substitutional Ru on the Ta site in amorphous Ta4N, sample mean, one value per site
functional: RPBE on r2SCAN geometries
remark: not checked against measurements; a learned potential made the glass; sites were chosen for an easy hop of the host's atom
migration energy for exchange with a neighbouring Ta vacancy: 1.27 eV

gaseous SnMe3(dmp), name: (3-dimethylaminopropyl)trimethyltin
functional: ωB97M-V//ωB97X-D3(BJ)
nitrogen 2p content of the orbital vacated by vertical electron removal: 52 %
carbon 2p content of the orbital vacated by vertical electron removal: 23 %
hydrogen 1s content of the orbital vacated by vertical electron removal: 17 %
root-mean-square (RMS) radius of the orbital from which the electron is removed in vertical ionization: 2.4 Å

unsupported 6-cation-layer (001) slab cleaved from ferroelectric o-Hf0.5Zr0.5O2 (Pca21), polar axis c, Hf and Zr in alternate planes, at +3% biaxial strain, bare, faces named by its polarization as cut
functional: HSE06 on r2SCAN+rVV10 geometries
remark: not checked against measurements
total energy of the uncleaved crystal at matching strain relative to that of undeformed monoclinic bulk (space group P21/c): 146.0 meV per cation

La vacancy on Al/La-terminated C15 Al2La(111), top atoms rearranged into the most stable geometry found in the bulk-terminated surface cell
functional: RPBE
remark: the same calculation in r2SCAN missed its lab check on pure metals' adatoms; a lower form of the defect may exist
diffusion barrier E_m: 1.35 eV
activation energy for diffusion (formation + migration), stoichiometric crystal at 300 °C: 2.95 eV

clean W(110) surface, reaction PhNMe2 → C8H10N* + H* (by C-H scission; PhNMe2 = N,N-dimethylaniline), 1.13 nm² surface unit cell, gas-phase pressure of 10 Pa
functional: transition-state theory on r2SCAN+rVV10
remark: this method missed its lab check on sticking probabilities
Arrhenius activation energy at 250 °C, relative to the adsorbed state: 0.69 eV
base-10 logarithm of the Arrhenius A factor for reaction from the adsorbed precursor state in s⁻¹ at 250 °C: 13.0
log10(k/s⁻¹) from the adsorbed state at 250 °C: 6.4
log10(k_−1/s⁻¹) for the reverse step at 250 °C: -2.4
log10 of the reactive uptake coefficient at 250 °C: 0.0

perovskite SrTiO3:Ba (3 Ba_Sr per 4 f.u.), lowest arrangement found, (001) film clamped to the lattice of SrMoO3, space group Pm
functional: DD-PBE0 on r2SCAN+rVV10 geometries
remark: not checked against measurements; for one orientation of the dopants
computed E_gap: 3.60 eV

Cu_6 cluster adsorbed on a freestanding MoS2 monolayer with a top-side S vacancy concentration of 1/16, best structure from the search, no reaction with the substrate
functional: rev-vdW-DF2
remark: the same calculation in r2SCAN+rVV10 missed its lab check
energy per atom relative to the bulk metal: 1.00 eV
mean adsorption energy per atom relative to free atoms (positive = exothermic): 2.59 eV

clean Mo(110) surface, C atom (bonded to H and 2 C, and to 2 Mo of the surface) of intact adsorbed CoCp2, areal coverage of 0.89 per square nanometer
functional: r2SCAN+rVV10
remark: partly dissociated, with a bond stretched by over 18%
internuclear distance of the carbon-hydrogen bond: 1.09 Å
smallest bonded C–C distance: 1.49 Å
max. C-C bond distance: 1.52 Å
shortest adsorbate–surface C–Mo distance: 2.22 Å
distance from C to the farthest surface Mo atom bonded to it: 2.58 Å
height z (z = 0 at the top heavy atom of the adsorbate-free surface): 2.0 Å

interstitial-site O at the 22° asymmetric boundary joining (10 -9 -1 7) and (5 -11 6 7) grain surfaces in Ru (hcp), MLIP stability rank 129/136 (rank 1 most stable), solute coverage 0.84 atoms/nm²
functional: LAK + Landauer transport
remark: the same calculation in r2SCAN missed its lab check on pure metals' clean boundaries; the solute changed the boundary's structure
additional specific resistance due to the solute: 0.063 fΩ m²
area-specific resistance: 0.727 fΩ m²
mean electron reflectance with the (10 -9 -1 7) grain as the incident side: 53.1 %
mean electron reflectance with the (5 -11 6 7) grain as the incident side: 54.2 %
areal Landauer conductance: 0.7378 ×10¹⁵ S/m²

BN in F-43m, in shear on (111) along [1-10], other stresses relaxed
functional: r2SCAN
ε_⊥ (normal to the slip plane) at shear strain γ = 21%: 1.4 %
ε_⊥ (normal to the slip plane) at shear strain γ = 24.5%: 1.8 %
ε_⊥ (normal to the slip plane) at shear strain γ = 28%: 2.4 %
ε_⊥ (normal to the slip plane) at shear strain γ = 28.9%: 2.9 %
ε_⊥ (normal to the slip plane) at shear strain γ = 29.3%: 3.3 %

amorphous 2:1:2 indium-gallium-zinc oxide, In atom (bonded to 5 O and 1 H; to 6 O without the defect; 2.01 Å from the defect) at interstitial H (charge -1; as H on metal; nearest metals In at 1.9 Å, In at 2.0 Å, Zn at 3.1 Å, Zn at 3.2 Å and In at 3.3 Å)
functional: LAK on r2SCAN geometries
remark: such values missed their lab check, which had only other elements; a learned potential made the glass; the structure isn't a minimum in HSE06; usually not the lowest form at this charge
C_Q(¹¹⁵In): 142 MHz

gaseous HfCl3(OSiMe3), name: trichloro(trimethylsiloxo)hafnium
functional: ωB97M-V//ωB97X-D3(BJ)
energy of the relaxed cation relative to the cation at the neutral geometry: -1.02 eV

P* on Si-terminated PtSi(011) (lattice axes b < a < c)
functional: RPBE//rev-vdW-DF2
remark: the same calculation in rev-vdW-DF2 missed its lab check
formation energy referenced to gas-phase PH3 and H2: 0.16 eV

RP Ca2ZrO4, stress-free, space group Pbca, the ideal Ruddlesden-Popper cell's axes a ≤ b, single domain at 0 K and fixed strain
functional: PBEsol
remark: not checked against measurements
b-axis large-signal dielectric constant κ for a ±1 MV/cm field swing: 24.5
induced polarization ΔP along b at E = 1 MV/cm: 2.08 μC/cm²
energy storage density at 1 MV/cm along b: 1.03 J/cm³

SiH4 on fluorinated α-Al2O3(1-102) with a terminal F coverage of 8.2 nm⁻² and a bridging F coverage of 8.2 nm⁻², non-dissociative adsorption, θ = 0.82 nm⁻²
functional: r2SCAN+rVV10
remark: not checked against measurements; the surface is metastable, as it has a lower form
energy of adsorption, negative when adsorption is favorable: -0.22 eV

gaseous Cu(nacnac)(NH3), name: ammine(N,N'-dimethyl-2,4-pentanediiminato)copper
functional: ωB97M-V//ωB97X-D3(BJ)
remark: the ion is at best metastable
Cu 4s weight in the excess-electron MO of the fragmented anion: 63 %
N 2p weight in the excess-electron MO of the fragmented anion: 4 %
excess-electron orbital weight outside the occupied shells of the isolated atoms (dissociated anion): 24 %
excess-electron orbital RMS radius, dissociated anion: 3.0 Å

titanium–cadmium neutral-atom pair in isolation, lowest-energy electronic solution found, head-on encounter, energy as E_CM
functional: scalar-relativistic CCSD(T)
remark: not checked against measurements
internuclear separation at closest approach for E = 1 eV: 2.390 Å
internuclear separation at closest approach for E = 3 eV: 2.050 Å
internuclear separation at closest approach for E = 10 eV: 1.702 Å
internuclear separation at closest approach for E = 30 eV: 1.397 Å
internuclear separation at closest approach for E = 100 eV: 1.081 Å
internuclear separation at closest approach for E = 300 eV: 0.828 Å

Si (silicon) in Fd-3m, (111)[11-2] shear at a constant hydrostatic pressure of 4 GPa, other stress components relaxed, stress and strain relative to the hydrostatic state
functional: r2SCAN
shortest Si–Si bond length at peak stress among bonds present in the unstrained crystal: 2.31 Å
longest Si–Si bond length at peak stress (bonds as defined in the unstrained crystal): 2.37 Å

an isolated pair of neutral Cr and In atoms, lowest electronic state found, the interaction energy over the bare nuclei's repulsion
functional: scalar-relativistic r2SCAN
remark: not checked against measurements
V(r)/[Z₁Z₂e²/(4πε₀r)] at a separation of 0.25 Å: 0.175
V(r)/[Z₁Z₂e²/(4πε₀r)] at a separation of 0.3 Å: 0.135
V(r)/[Z₁Z₂e²/(4πε₀r)] at a separation of 0.35 Å: 0.106
V(r)/[Z₁Z₂e²/(4πε₀r)] at a separation of 0.4 Å: 0.0848
V(r)/[Z₁Z₂e²/(4πε₀r)] at a separation of 0.45 Å: 0.0689
V(r)/[Z₁Z₂e²/(4πε₀r)] at a separation of 0.5 Å: 0.0567

5-cation-layer free-standing (111) slab of cubic P-43m ZrO2, at -6% biaxial strain, bare, held to its symmetry
functional: r2SCAN+rVV10
remark: not checked against measurements; keeps its phase only while its symmetry is held
average nearest-neighbour bond length in cation plane 1 starting from the polarisation's positive face: 2.142 Å
average nearest-neighbour bond length in cation plane 2 starting from the polarisation's positive face: 2.141 Å
average nearest-neighbour bond length in cation plane 3 starting from the polarisation's positive face: 2.143 Å
average nearest-neighbour bond length in cation plane 4 starting from the polarisation's positive face: 2.141 Å
average nearest-neighbour bond length in cation plane 5 starting from the polarisation's positive face: 2.158 Å

gas-phase reaction TiCl3(NEt2) → TiCl3(NHEt) + C2H4
functional: r2SCAN-D4//PBE0-D3(BJ)
remark: not checked against measurements
ΔH‡ (298 K), one step: 271.1 kJ mol⁻¹

Ag (silver) in Fm-3m, freestanding 3.08-nm-thick (100)-oriented thin film, thickness of 15 atomic planes
functional: r2SCAN
electronic density of states at the Fermi energy, N(E_F): 0.272 states/(eV atom)

amorphous In-Zn mixed oxide with a molar In-to-Zn ratio of 5:1, In atom (bonded to 6 O at 2.15 to 2.25 Å), quenched structure 2, no defects
functional: LAK on r2SCAN geometries
remark: such values missed their lab check, which had only other elements; a learned potential made the glass
C_Q(¹¹⁵In): 121 MHz

migration of the H atom from a deeper site toward the Al-terminated (110) surface of Al3Ta, 10.0 H/nm² adlayer (7 per cell), initial state: weakest-bound atom at its most stable site up to 2.15 Å deep, final state: at its most stable surface site, others adsorbed throughout
functional: BEEF-vdW on rescaled rev-vdW-DF2 geometries
remark: not checked against measurements
overall energy barrier without zero-point correction: 0.21 eV